DFT results

Mg₂TiGeO₆ (R3); PBE+U; average volume per atom 10.6 Å3/atom